compound; symmetry; case; method; remark; result
Ag_i in amorphous Ta36Si14N50; -; largest interstitial voids as initial sites, relaxed, arithmetic mean over sites; RPBE on r2SCAN geometries; "not checked against measurements; a learned potential made the glass; the glass settled further at some sites"; formation energy with μ_Ag = E(bulk Ag) 1.68 eV
clean Al(100) surface after uptake of 25.1 F atoms/nm²; -; removal of one surface atom as AlF(g), in-plane supercell area: 1.27 nm2; rev-vdW-DF2//r2SCAN+rVV10; "not checked against measurements; a rebuilt layer, which a real surface needn't reach; an upper bound"; removal energy of the most easily removed site found, with surface species providing any ligands 3.82 eV
amorphous HfO2 with 6.7 OH per nm²; -; "reaction C4H9S* + H2 → BuSH + H* at a full inhibitor layer of butanethiol (bound by BuSH + OH* → C4H9S* + H2O; 3.3 per nm²), 1.19 nm² cell, gas at 10 Pa"; transition-state theory on optB88-vdW//r2SCAN+rVV10; "r2SCAN+rVV10 missed its lab check on layers' densities and losses; one patch of a glass that a learned potential made"; "log10(net TOF / s⁻¹) at 150 °C, without competing reactions -20.2; log10(net TOF / s⁻¹) at 250 °C, without competing reactions -15.3; log10(net TOF / s⁻¹) at 350 °C, without competing reactions -12.4; log10(net TOF / s⁻¹) at 450 °C, without competing reactions -10.2"
InGaZnO4; P2/m; Al on Ga's site next to interstitial F, Ga and Zn ordered in rows, charge 0, spin 1/2, about C1 symmetry, nucleus: F with 1 Al at 1.78 Å and 2 Zn at 1.97 to 2.13 Å, part of the defect, 2.18 Å from the atom with the most spin; DFT-HSE06; -; "atomic spin population (Voronoi partitioning) 0.041 electrons; atomic s spin population ρs (PAW sphere) 0.001 electrons; integrated p spin density inside the atomic PAW sphere 0.040 electrons"
α-cristobalite SiO2(101) surface with 4.9 single silanol groups per nm²; -; band of the O-H stretch of weakly hydrogen-bonded OH bonded to Si (2 modes per cell) at the reacting site before the step O-HfCl3* + H2O → O-HfCl2(OH)* + HCl (earlier: HfCl4 binds at O-H and loses Cl as HCl), slab model with a cell area of 1.6 nm²; DFT-PBEsol; -; d_avg of the bonds involved in the stretching mode 0.978 Å
Ti_S(inner) in freestanding 1L TiS3; -; -; r2SCAN+rVV10; such values missed their lab check; "ε(+2/+1) − Ev -0.29 eV; Ec − ε(+2/+1) 0.81 eV; CTL (+2/+1) w.r.t. vacuum -5.88 eV"
amorphous In-Ga oxide (In:Ga = 1:5); -; O atom (bonded to 2 In and 2 Ga at 1.93 to 2.22 Å), defect-free, quenched sample 2; r2SCAN with semicore states; "such values missed their lab check; a learned potential made the glass"; ¹⁷O quadrupole coupling C_Q (eQV_zz/h) 3.78 MHz
single gas-phase pair of neutral Te and Ba atoms; -; state: lowest found, energy reference: free atoms; scalar-relativistic Hartree-Fock; not checked against measurements; "interatomic potential at 2.4 Å 0.821 eV; interatomic potential at 2.6 Å -0.949 eV"
Al substituting for Cu at the asymmetric 37° grain boundary (-4 -3 5)/(-1 0 1) in θ-CuAl2; -; most stable configuration found, antisite areal density 6.94 nm⁻²; PBEsol + Landauer transport; "the same calculation in r2SCAN missed its lab check on pure metals' clean boundaries; includes any change in the boundary's own structure; a lower structure may exist; may not be converged"; ΔγGB (specific resistance change from the clean GB) 0.006 fΩ m²
substrate-free ZrO2 film 8 cation layers thick, cut parallel to the (100) plane of the tetragonal P42/nmc crystal; -; (a, b, c) = (3.6, 3.6, 5.2) Å for indexing, 2:1 F-for-O exchange on both faces, 3 O replaced per face per 37 Å² cell; one-shot HSE06 on r2SCAN+rVV10 orbitals and geometries; "this method missed its lab check; it may have no barrier to the lower form; only metastable; the k-mesh can miss a band edge"; "ionisation energy I from bulk Ev at the face with higher E_vac 10.68 eV; ionisation energy from the bulk band edge (face with the lower vacuum level) 10.56 eV"
the aqueous equilibrium [Ni(H2O)6]²⁺ + C2H3O3⁻ ⇌ [Ni(C2H3O3)(H2O)4]⁺ + 2 H2O; -; ligand, in any protonation state: glycolate; ωB97M-V/C-PCM//B3LYP-D4 with no outer waters; the same calculation in ωB97M-V/SMD missed its lab check; log10 of the stability constant at 25 °C 9.8
gas-phase silyl group transfer between MoCl5 and SiH4 producing Mo(SiH3)Cl4 and HCl; -; -; r2SCAN-D4//ωB97X-D3(BJ) (ωB97X-V for some structures); not checked against measurements; Δ‡H at 298 K (doublet PES, referenced to separated reactants) 74.5 kJ/mol
gas-phase dissociative electron attachment e⁻ + SiCl3(OiPr) → SiCl3 + OiPr⁻; -; -; B2GP-PLYP-D3(BJ)//ωB97X-D3(BJ); not checked against measurements; thermochemical threshold Eth(0 K) 3.36 eV
a-InZnO (In:Zn = 1:3); -; "O atom (bonded to 1 In and 3 Zn; 3.71 Å from the defect) at interstitial H (charge -1; as H on metal; nearest metals Zn at 1.7 Å, Zn at 1.8 Å, Zn at 2.5 Å, Zn at 2.6 Å and Zn at 3.0 Å)"; DFT-r2SCAN; "not checked against measurements; a learned potential made the glass; usually not the lowest form at this charge; includes a lasting rearrangement of the glass; without the cell's charged background, about 0.2 eV higher per unit of positive charge; with the core hole its sign may differ"; "initial-state oxygen 1s core-electron binding energy minus its mean value in the film without defects 0.04 eV; defect-induced initial-state shift in the O 1s binding energy of the same atom -0.09 eV"
Si-doped ZnO (P63mc, 2.08% of Zn sites substituted, 8.8×10²⁰ cm⁻³); -; non-SOC calculation, ordered array of neutral impurities, host at its undoped r2SCAN lattice constants; TASK on r2SCAN geometries; not checked against measurements; EF − E_CBM 1.398 eV
La_Hf–V_O pair at the 180° domain wall lying in the (100) plane of the polar o-phase (Pca2₁) of HfO2; -; DW with no tetragonal-mode reversal or polar-layer shift, charge state +1, complex at (0, 0, 0) and (0.25, -0.25, 0.25) of the nonpolar parent, 3-coordinate O site, 51 Å² of DW per complex; LDA on r2SCAN+rVV10 geometries; "not checked against measurements; the defect changes its form as the wall passes; the defect's form is only metastable; uncorrected for its images' field, which can attract the wall"; absolute domain-to-domain energy difference of the defect 0.547 eV
rhodium aluminide; Pm-3m; B bound to the Al vacancy, B with 4 Rh and 1 Al neighbors; RPBE on rescaled r2SCAN geometries; not checked against measurements; "binding energy Eb between the vacancy and the B interstitial (zero-point vibrations omitted, positive if binding is favourable) 2.42 eV; zero-point-corrected vacancy binding energy E_bind of interstitial B (ZPE from r2SCAN, positive when binding is favorable) 2.47 eV"
titanium disilicide; Fddd; Hf diffusion by exchange with a vacancy, substituting for Ti, as a complex with a vacant Ti site, axes ordered a < b < c; DFT-r2SCAN; not checked against measurements; solute–vacancy binding energy (positive = attractive) 0.07 eV
rhodium monosilicide; P213; Rh–vacancy pair on the Si sublattice; DFT-r2SCAN; this method missed its lab check on diffusion in compounds; effective energy of formation of the defect at 300 °C, stoichiometric crystal 2.95 eV
Ti in place of Hf at the 180° domain wall on (010) in polar orthorhombic (Pca21) Hf0.5Zr0.5O2; -; with the tetragonal pattern reversed and the polar layers in register, which is locally Pbca, cations ordered in planes that alternate along c, charge 0, defect at (0, 0, 0) of the non-polar parent's cell, one defect per 53 Å² of wall; r2SCAN on r2SCAN+rVV10 geometries; not checked against measurements; "Eb to the domain wall (positive if attractive) -0.004 eV; absolute domain-to-domain energy difference of the defect 0.000 eV"
conversion of [SnCl2(H2O)2] to [SnCl2(OH)]⁻ in water by H⁺ dissociation coupled with H2O elimination; -; -; DLPNO-CCSD(T)/CBS//B3LYP-D4 plus ωB97M-V/SMD solvation with no outer waters and a literature proton hydration energy; "the same calculation in ωB97M-V/SMD missed its lab check; the method's mean absolute error on like measurements is 4.4 log units"; pK_a at 25 °C 3.4
titanium monosilicide (1 0 1) surface; Pnma; outer planes as cut: Si/TiSi/Ti/Ti at depths of 0.0/0.4/1.4/1.8 Å, axes: 6.5 × 3.6 × 5.0 Å; rev-vdW-DF2; not checked against measurements; surface energy per unit area 2.57 J/m2
electron-induced dipolar dissociation of gaseous SbO(OH) into O⁻ and Sb(OH)⁺; -; -; PBE0-D3(BJ)//ωB97X-D3(BJ); not checked against measurements; thermochemical threshold Eth(0 K) 11.26 eV
Sn-doped tetragonal HfO2 (P42/nmc) with 6.25% of the cation sites substituted; -; epitaxial constraint: polar phase (001), biaxial strain -2%, orientation of lowest energy for this phase, 1 SQS, Hf30Sn2O64; r2SCAN+rVV10; the tetragonal cell is distorted, and is tetragonal only on average; "average AIM (Bader) charge of Sn 2.61 e; average AIM (Bader) charge of Hf 2.73 e; average AIM (Bader) charge of O -1.36 e"
amorphous Si36N22C28H54 (SiCN:H, [H] = 39 at.%); -; reaction Si-CH3 + H2 → Si-H + CH4 of one molecule with one Si-CH3 bond, at a representative 1.88 Å Si–C bond, with the attacked Si coordinated by 4 C, and the leaving C by 3 H and 1 Si at 107°, 113° and 115° to that bond; r2SCAN+rVV10; "the glass is a bond-switching model; other bonds change too"; zero-point correction to ETS, with the free gas and the empty glass as reference 0.12 eV
gaseous [InMe2Cl]2; -; -; PBE0-D3(BJ); -; "total dipole moment 0.07 D; E(HOMO) -7.46 eV; calculated ΔE_HOMO-LUMO 6.79 eV; E_ZPE 381.6 kJ/mol; standard molar entropy at 298 K 576 J/(mol K); harmonic wavenumber of the strongest infrared band 749 cm^-1"
Ge(100)-(2×1):Cl with one Cl on each dimer atom; -; etch step (*Ge)2(*GeCl)GeCl + HCl(g) → (*Ge)2GeCl2 + *GeHCl (HCl breaking the Ge-Ge dimer bond), in-plane supercell area: 1.28 nm2; RPBE//r2SCAN+rVV10; r2SCAN+rVV10 missed its lab check on barriers; "activation barrier relative to the adsorbed state 1.98 eV; transition-state energy relative to the separated reactants 2.03 eV; Ea,rev 1.01 eV; overall barrier height, max(Ej − Ei) for state j after state i 2.03 eV"
single Mo atom on free-standing ML 1T-ZrS2 with a top-bottom S vacancy pair at the shortest possible separation; -; where the adatom comes to rest; r2SCAN+rVV10; this method missed its lab check; atom–sheet distance, measured from the sheet's mid-plane 1.61 Å
conversion of adsorbed W(CH3)Cl5 and adsorbed hydrogen into adsorbed WCl5 and adsorbed CH4 on W(110); -; -; harmonic transition-state theory on optB88-vdW//rev-vdW-DF2; "the same calculation in rev-vdW-DF2 missed its lab check on barriers; the path may rise further; the barrier may be far too high, as the path may not begin at the reactant's lowest pose; only an estimate, as no saddle converged"; "log10 of the forward rate constant in s⁻¹ at 200 °C, per site at unit coverages 10.1; log10 of the forward rate constant in s⁻¹ at 300 °C, per site at unit coverages 10.7; log10 of the forward rate constant in s⁻¹ at 400 °C, per site at unit coverages 11.1; log10(k_rev/s⁻¹) at 300 °C, per site at unit coverages -12.8"
HCN(ads) on Ru(0001); -; -; detailed balance with unit sticking on RPBE//rev-vdW-DF2; the same calculation in rev-vdW-DF2 missed its lab check on binding energies; "log10 k_des (s⁻¹) at 200 °C 4.3; log10 k_des (s⁻¹) at 300 °C 6.4; log10 k_des (s⁻¹) at 400 °C 8.0"
gas-phase reaction [GaF3]2 → 2 GaF3; -; -; PBE0-D3(BJ); -; "enthalpy change of dissociation at 298 K 160.0 kJ/mol; entropy of reaction at 298 K and 1 bar 166 J/(mol K)"
MgO; Fm-3m; Ge on Mg's site, neutral, 1e20 defects/cm³; r2SCAN + T-matrix and Boltzmann transport; this method missed its lab check; "average inverse phonon lifetime due to defects at 2 THz 0.62 ns⁻¹; average inverse phonon lifetime due to defects at 3 THz 6.5 ns⁻¹; average inverse phonon lifetime due to defects at 4 THz 170 ns⁻¹; average inverse phonon lifetime due to defects at 6 THz 92 ns⁻¹; average inverse phonon lifetime due to defects at 8 THz 100 ns⁻¹; average inverse phonon lifetime due to defects at 12 THz 140 ns⁻¹"